| Compound | Symmetry | System | Method | Remark | Surface energy [J/m²] |
|---|---|---|---|---|---|
| monoclinic Ag8In7IrTe8Se8(22-1) surface | C2 | - | r2SCAN+rVV10 | - | 0.4 |
| monoclinic PbCu16Cd7Si8Se24S8(110) surface | Cm | - | r²SCAN | may be polar | 0.5 |
| orthorhombic Sm3Cu4Sn4(114) surface | Immm | - | r²SCAN | - | 1.1 |
| orthorhombic Pd4SiSb(114) surface | Pnma | - | r²SCAN | - | 1.0 |
| spinel cadmium dichromium tetraoxide(100) surface | - | - | r2SCAN+U | - | 1.6 |
| Cu2GeTe2Se | Imm2 | (141) surface | r2SCAN+rVV10 | - | 0.5 |
| rhombohedral Ca3MoO6(11-20) surface | R-3 | - | r2SCAN+rVV10 | - | 1.1 |
| orthorhombic ScSn7O16(100) surface | Immm | - | r²SCAN | - | 1.2 |
| tetragonal Ta4NiAl(102) surface | P4/mcc | no spin | r²SCAN | - | 2.9 |
| La5Ta2O12 | C2/m | (11-2) surface | r²SCAN | - | 0.7 |
| cubic GdYAl4(111) surface | F-43m | - | r²SCAN | - | 1.3 |
| tetragonal Hf3Ge2(110) surface | P4/mbm | - | r²SCAN | - | 2.1 |
| orthorhombic Ni2Pd(011) surface | Immm | - | r²SCAN | - | 2.0 |
| hexagonal SrCuSb(10-12) surface | P6_3/mmc | - | r²SCAN | - | 0.8 |
| triclinic CaAl2Si6O16(001) surface | P1 | - | r²SCAN | may be polar | 1.4 |
| monoclinic Na2Mn(SO4)2(001) surface | C2/c | - | r2SCAN+U+rVV10 | perhaps lowered by a distortion | 0.5 |